Computed values

compound  space group  case  functional  remark  result
a-InGaZnO (In:Ga:Zn = 1:3:6)  -  Zn atom (bonded to 4 O; 3.46 Å from the defect) at an O vacancy holding one H (charge -1; as H on metal; the missing O was bonded to 1 In, 1 Ga and 2 Zn; nearest metals Ga at 1.9 Å, Zn at 2.0 Å, Zn at 2.3 Å, In at 2.9 Å and Zn at 3.5 Å)  LAK on r²SCAN geometries  such values missed their lab check; a learned potential made the glass; it may ionize in a larger cell; metals trap two of the electrons, and in HSE06 such forms are almost never as stable as charge +1  ⁶⁷Zn C_Q 20.1 MHz
Al  Fm-3m  in tension along [111], other stresses relaxed  r²SCAN  -  true axial stress σ_t under 15% tensile strain 11.1 GPa
As-doped 2H-MoSe2 (P63/mmc, 6.25% of Se sites substituted, 2.0×10²¹ cm⁻³)  -  layered bulk crystal, periodic neutral dopants, pristine r2SCAN+rVV10 cell, no SOC  TASK on r²SCAN+rVV10 geometries  the same calculation in HSE06 missed its lab check  calculated doping-induced change in the separation of the host-like conduction and valence band edges -0.238 eV
wurtzite GaN with 25% Be and 25% Sn on the cation sublattice  -  σ = 0, monodomain, single SQS configuration, Ga24Be12Sn12N48  r²SCAN+rVV10  this method missed its lab check  piezoelectric coefficient d33 4.6 pm/V; piezoelectric coefficient d31 -2.2 pm/V; piezoelectric coefficient d15 -2.7 pm/V; effective d33,f of a film clamped by its substrate, along c 3.33 pm/V
silver  No. 225  In on Ag's site at the intrinsic stacking fault on (111)  r²SCAN (VASP)  not checked against measurements  segregation energy at the site closest to the fault plane (negative = bound) -0.020 eV
4H-silicon carbide  -  calcium-on-silicon substitution, Si(k) site, total magnetization 1 μ_B (q = -1) and 0 μ_B (q = -2)  DD-r²SCAN + one-dimensional multiphonon theory with HSE06 coupling  other routes probably dominate; such values missed their lab check badly, and real capture can be far faster  direct multiphonon-emission cross section for conduction-band electron capture at room temperature, q = -1 3.1e-23 cm²
initially bare amorphous InGaZnO4, after adsorbing 1.7 HBr per nm²  -  1.16 nm² cell  r²SCAN+rVV10  a rebuilt layer, which a real surface needn't reach; from a provisional projection; one patch of a glass that a learned potential made  mean ICOHP per Br-Zn bond, added Br with 2 Zn neighbors -1.63 eV; mean ICOBI per Br–Zn bond, added Br with 2 Zn neighbours 0.27
an isolated pair of neutral Co and Xe atoms  -  lowest electronic state found, the interaction energy over the bare nuclei's repulsion  scalar-relativistic r²SCAN  not checked against measurements  φ(r = 0.3 Å) 0.128; φ(r = 0.35 Å) 0.100; φ(r = 0.4 Å) 0.0806; φ(r = 0.45 Å) 0.0647; φ(r = 0.5 Å) 0.0513; φ(r = 0.6 Å) 0.0332
Rh–ring bond cleavage in adsorbed Rh(cyclo[CCH2CH2CHCHCH2CH2CH]) on Rh(211), giving Rh* and cyclo[CCH2CH2CHCHCH2CH2CH]*  -  -  optB88-vdW//rev-vdW-DF2  this method puts whole depositions too far uphill  reaction energy at infinite separation of the adsorbed species 0.28 eV
MIM structure with a monoclinic HfO2(001) dielectric and TiN(111) electrodes  -  Ti atom (bonded to 3 N at 2.08 to 2.11 Å; in the electrode's outer plane) in a stack  PBEsol ΔSCF on r²SCAN geometries  atoms' shifts narrowly missed their lab check; one small model of the interface  XPS binding energy of Ti 2p3/2 with respect to the Fermi level, calibrated to a single experimental line 455.05 eV; Ti 2p core-level shift relative to the mean binding energy inside the electrode -0.59 eV; initial-state contribution to the Ti 2p core-level shift relative to the mean line inside the electrode -0.48 eV; screening part of the Ti 2p XPS chemical shift, measured from the mean peak position inside the electrode -0.11 eV
CH3OH* fragmentation step giving CH3* + OH* on a CoSi(100) slab with an Co/Si mixed termination  -  -  optB88-vdW//rev-vdW-DF2  not checked against measurements  reaction energy at infinite separation of the adsorbed species -1.02 eV
Si solute at the (11-21)[1-100] STGB in hcp Ru  -  1.19 solute atoms/nm²  GGA-PBEsol  the same calculation in r2SCAN missed its lab check  energy change on moving the solute from its most stable bulk Ru site to the most stable segregation site (negative if bound) -0.77 eV
β-Si3N4(0001) slab terminated by 6.0 NH2 and 6.0 NH per square nanometer of surface  -  surface N atom (bonded to 2 H, and to Si of the adsorbate; accepting an H bond from N, donating an H bond to N; 1.0 Å above the adsorbate-free surface's top heavy atom) beside reacted SiF2 (turned into F2H2NSi (with NH2 from the slab, on Si)), θ = 0.67 nm⁻²  PBEsol ΔSCF on r²SCAN+rVV10 geometries  its lab check passed, but had no case like this; other products may be lower  N 1s BE (vs. E_vac of the adsorbate-free surface, one-point calibration to experiment) 402.59 eV; E_B(N 1s) − E_B(substrate N 1s) 2.04 eV
bare Mo(110)  -  reaction HfCp(OMe)3 → C8H13HfO3* + H* (by C-H scission; HfCp(OMe)3 = (cyclopentadienyl)trimethoxohafnium), 1.12 nm² cell, gas at 10 Pa  transition-state theory on r²SCAN+rVV10  this method missed its lab check on sticking probabilities  Arrhenius activation energy for reaction from the adsorbed state (250 °C) 0.18 eV; log₁₀ of the Arrhenius prefactor for the surface reaction starting from the adsorbed state, in s⁻¹, at 250 °C 12.4; log10(k/s⁻¹) from the adsorbed state at 250 °C 10.7; log k_b (base 10, backward reaction, s⁻¹) at 250 °C 4.9; lg of the reactive collision probability at the surface at 250 °C 0.0
polar orthorhombic (Pca21) ZrO2 with Al on 3.12% of the cation sites and Ta on 3.12% of the cation sites  -  stress-free, one quasi-random Zr30AlTaO64 cell, single domain, axis 1 the long one and 3 along the polarization as counted from fluorite  LDA  not checked against measurements  elastic stiffness coefficient c11 (Voigt notation) 385 GPa; elastic stiffness coefficient c22 (Voigt notation) 388 GPa; elastic stiffness coefficient c33 (Voigt notation) 376 GPa; elastic stiffness coefficient c23 (Voigt notation) 131 GPa; elastic stiffness coefficient c13 (Voigt notation) 121 GPa; elastic stiffness coefficient c12 (Voigt notation) 156 GPa
initial complex formed between RhCl(CO) and NH3 in the gas phase before the oxidative-addition step that yields RhH(NH2)Cl(CO)  -  multiplicity = 3  ωB97X-D3(BJ)  -  d(N–H) for the bond broken by the reaction 1.02 Å; N-H Mayer bond order (bond broken by the reaction) 0.97; r_Rh–N (bond formed during the reaction) 2.30 Å; Rh-N Mayer bond order (bond formed by the reaction) 0.31; r_Rh–H (bond formed during the reaction) 2.66 Å; Rh-H Mayer bond order (bond formed by the reaction) 0.00
diamond cubic Si  Fd-3m  Mo on Si's site, charge -1, spin 1/2, about D2d symmetry, nucleus: Mo with 4 Si at 2.41 Å, part of the defect and with the most spin  r²SCAN on HSE06 geometries  transition-metal guests' couplings missed their lab check; the orbital term is left out, and may be large  isotropic ⁹⁵Mo hyperfine coupling a 18.6 MHz; axial ⁹⁵Mo hyperfine coupling b (A∥ = a + 2b) -10.9 MHz
initially adsorbate-free monoclinic HfO2(-111) after uptake of 1.5 HCl per nm²  -  reaction HCl(g) → HCl(surface, split or whole), 1.31 nm² supercell  r²SCAN+rVV10  not checked against measurements  mean ΔE_rxn from zero up to this coverage -2.21 eV; ΔE_r averaged over the coverage interval starting at 0.8 nm⁻² and ending at this coverage -2.19 eV
H_i near the a-HfO2/a-InGaZnO4 interface  -  d = 1.3 Å from interface 1 into a-HfO2, bonding: 1 O (q = +1), 2 Hf (q = -1)  r²SCAN  one site in one model; one charge is only metastable; includes a wider rearrangement of the stack; its depth differs with its charge; the same calculation in HSE06 missed its lab check  +1/-1 trap level above the valence band edge of amorphous InGaZnO4 2.83 eV
gaseous GaCl(NEtMe)  -  name: chloro(ethylmethylamido)gallium  ωB97X-D3(BJ)  -  Hirshfeld charge on Ga 0.37 e; Hirshfeld charge on Cl -0.25 e; Hirshfeld partial charge on the ethylmethylamino group -0.12 e; net Hirshfeld spin population at the Ga site 0.72; net Hirshfeld spin population at the Cl site 0.13; Hirshfeld spin population (N_α − N_β) of the N(Et)Me group 0.15
a-InGaZnO (In:Ga:Zn = 2:1:1)  -  O atom (bonded to 3 In and 1 Ga at 1.85 to 2.61 Å), undefected host, quenched structure no. 2  LAK on r²SCAN geometries  such values missed their lab check; a learned potential made the glass  nuclear quadrupole coupling constant C_Q of ¹⁷O 4.30 MHz
Cu substituting for Ru at the Σ7 (321)[-111] symmetric tilt grain boundary in CsCl-type RuAl  -  substituting for Ru 1.2 Å from the boundary plane, one solute atom per 1.00 nm²  r²SCAN  not checked against measurements  segregation energy from substitutional solution in the RuAl bulk (negative when the solute is bound) 0.05 eV
anatase-phase TiO2  -  biaxially strained (001) film, ε = +0.5%, space group I41/amd  GGA-PBEsol  not checked against measurements  softest optical mode frequency at Γ (24 atoms per cell, LO-TO splitting not included) 68 cm-1; highest zone-centre optical phonon frequency in the 24-atom cell without LO-TO splitting 798 cm-1
wurtzite aluminum nitride  -  potassium-on-aluminum substitution, q = -2  HSE06 (partly with r²SCAN force constants) + T-matrix  not checked against measurements; the defect's scattering is probably a little low; a weak resonance can come from the cell's size  phonon-scattering resonance frequency f_res 3.8 THz